At the rVV10 level, CoPtNi3Al5 (P4mm) shows an average DOS within approximately ±0.4 eV of the Fermi level of 0.467 states/eV per atom. At the DFT (r2SCAN) level, Zn_Pd in PtPdCu6 (P4/mmm) (site fraction 1/4) shows an average DOS within approximately ±0.4 eV of the Fermi level of 0.322 states/eV per atom. At the HISS level, W5AlN6 (P3m1) shows an average DOS within approximately ±0.4 eV of the Fermi level of 0.449 states/eV per atom. According to r2SCAN+SOC, Ge_Si (next to 6 Ti) in WTi5C4Si2 (P3m1) (site fraction 1/8) has an average DOS within approximately ±0.4 eV of the Fermi level of 0.295 states/eV per atom. At the mBEEF level, a neutral Sc vacancy in ScZn2 (P6/mmm) (36-atom cell) shows an average DOS within approximately ±0.4 eV of the Fermi level of 0.619 states/eV per atom. At the DFT-PBEsol level, Ge_Si^{0} in Mn10Ge3Si3 (P-62m) (32-atom host supercell) shows an average DOS within approximately ±0.4 eV of the Fermi level of 0.924 states/eV per atom, a spin polarization near the Fermi level of 2.45 %, a total magnetic moment per cell of 45.81 μ_B and a maximum local spin moment of 2.814 μ_B. At the r2SCAN+rVV10 level, Ga_Fe in Ba3Fe2InO9 (P-3m1) (site fraction 1/4) shows an average DOS within approximately ±0.4 eV of the Fermi level of 0.311 states/eV per atom, a spin polarization near the Fermi level of -19.36 %, a total magnetic moment per cell of 9.739 μ_B and a maximum local spin moment of 2.768 μ_B. According to DFT-PBEsol, Mg_Co^{0} in Mg2CoAl3 (P63/mmc) (36-atom host supercell) has an average DOS within approximately ±0.4 eV of the Fermi level of 0.426 states/eV per atom. At the hybrid DFT (HSE06) level, Co_Ni^{0} (site 1 of 3) in Co3Ni5 (P2/m) (32-atom host supercell) (remark: doubtful: the cells may be in different spin or electronic states, so their differences needn't come from the stated change) shows an average DOS within approximately ±0.4 eV of the Fermi level of 0.273 states/eV per atom, a spin polarization near the Fermi level of -28.47 %, a total magnetic moment per cell of 39.85 μ_B and a maximum local spin moment of 2.134 μ_B. At the optB88-vdW level, V_Al^{0} in ScAuAl (P-62c) (36-atom host supercell) shows an average DOS within approximately ±0.4 eV of the Fermi level of 0.493 states/eV per atom. According to r2SCAN+rVV10, CdO (Fm-3m) has an average DOS within approximately ±0.4 eV of the Fermi level of 0.181 states/eV per atom. According to r2SCAN+D4, V_Al^{0} (next to 8 Al and 4 Cu) in CuAl7 (P1) (32-atom host supercell) has an average DOS within approximately ±0.4 eV of the Fermi level of 0.327 states/eV per atom.